Simulation summary

gas-phase reaction SiF3(OiPr) → SiF3 + OiPr
functional: PBE0-D3(BJ)
remark: not checked against measurements
bond dissociation enthalpy (BDE) at 298 K: 504.1 kJ/mol
ΔS of reaction at T = 298 K and p = 1 bar: 176 J/(mol K)

gas-phase reaction SnMe(OH)3 → Sn(OH)3 + Me
functional: ωB97M(2)//PBE0-D3(BJ)
bond dissociation enthalpy (BDE) at 298 K: 294.6 kJ/mol

the gas-phase reaction BiMe2(NHMe) → BiMe2 + NHMe
functional: CCSD(T)//PBE0-D3(BJ)
remark: not checked against measurements
bond dissociation enthalpy (BDE) at 298 K: 207.7 kJ/mol

gas-phase reaction NbCl4(OtBu) → NbCl4 + OtBu
functional: ωB97M-V//PBE0-D3(BJ)
remark: not checked against measurements
bond dissociation enthalpy (BDE) at 298 K: 322.3 kJ/mol
reaction Gibbs free energy at 298 K and 1 bar: 268 kJ/mol
reaction Gibbs free energy at 500 K and 1 bar: 229 kJ/mol
reaction Gibbs free energy at 700 K and 1 bar: 191 kJ/mol

the gas-phase reaction AsEt → As + Et
functional: PBE0-D3(BJ)
bond dissociation enthalpy (BDE) at 298 K: 222.9 kJ/mol
ΔS of reaction at T = 298 K and p = 1 bar: 131 J/(mol K)

gas-phase reaction MoMeF5 → MoF5 + Me
functional: ωB97M(2)//PBE0-D3(BJ)
bond dissociation enthalpy (BDE) at 298 K: 112.2 kJ/mol

gas-phase reaction IrF3 → IrF2 + F
functional: r2SCAN-D4//PBE0-D3(BJ)
remark: not checked against measurements
bond dissociation enthalpy (BDE) at 298 K: 325.5 kJ/mol

gas-phase reaction Ta(SiMe3)Cl4 → TaCl4 + SiMe3
functional: ωB97M(2)//PBE0-D3(BJ)
remark: not checked against measurements
bond dissociation enthalpy (BDE) at 298 K: 208.5 kJ/mol

gas-phase reaction BHF2 → BHF + F
functional: ωB97M-V//PBE0-D3(BJ)
remark: not checked against measurements
bond dissociation enthalpy (BDE) at 298 K: 723.4 kJ/mol
reaction Gibbs free energy at 298 K and 1 bar: 681 kJ/mol
reaction Gibbs free energy at 500 K and 1 bar: 652 kJ/mol
reaction Gibbs free energy at 700 K and 1 bar: 622 kJ/mol

the gas-phase reaction Nb(OH)5 → Nb(OH)4 + OH
functional: PBE0-D3(BJ)
remark: not checked against measurements
bond dissociation enthalpy (BDE) at 298 K: 396.1 kJ/mol
ΔS of reaction at T = 298 K and p = 1 bar: 157 J/(mol K)

gas-phase reaction Co(thd)2 → Co(thd) + thd, thd: 2,2,6,6-tetramethyl-3,5-heptanedionato
functional: r2SCAN-D4//PBE0-D3(BJ)
remark: not checked against measurements
bond dissociation enthalpy (BDE) at 298 K: 445.2 kJ/mol

gas-phase reaction SiI4 → SiI3 + I
functional: PBE0-D3(BJ)
bond dissociation enthalpy (BDE) at 298 K: 262.6 kJ/mol
ΔS of reaction at T = 298 K and p = 1 bar: 154 J/(mol K)

gas-phase reaction Pt(EtCp)2 → Pt(EtCp) + EtCp
functional: PBE0-D3(BJ)
remark: not checked against measurements
bond dissociation enthalpy (BDE) at 298 K: 321.5 kJ/mol
ΔS of reaction at T = 298 K and p = 1 bar: 224 J/(mol K)

gas-phase reaction Ge(iPr-fmd)2 → Ge(iPr-fmd) + iPr-fmd, iPr-fmd: N,N'-diisopropylformamidinato
functional: ωB97M-V//PBE0-D3(BJ)
remark: not checked against measurements
bond dissociation enthalpy (BDE) at 298 K: 304.8 kJ/mol
reaction Gibbs free energy at 298 K and 1 bar: 237 kJ/mol
reaction Gibbs free energy at 500 K and 1 bar: 189 kJ/mol
reaction Gibbs free energy at 700 K and 1 bar: 141 kJ/mol

gas-phase reaction AlMe2(NHiPr) → AlMe2 + NHiPr
functional: ωB97M-V//PBE0-D3(BJ)
remark: not checked against measurements
bond dissociation enthalpy (BDE) at 298 K: 437.3 kJ/mol
reaction Gibbs free energy at 298 K and 1 bar: 382 kJ/mol
reaction Gibbs free energy at 500 K and 1 bar: 343 kJ/mol
reaction Gibbs free energy at 700 K and 1 bar: 303 kJ/mol

gas-phase reaction TeMeF → TeMe + F
functional: CCSD(T)//PBE0-D3(BJ)
remark: spin-orbit coupling is treated only roughly
bond dissociation enthalpy (BDE) at 298 K: 341.1 kJ/mol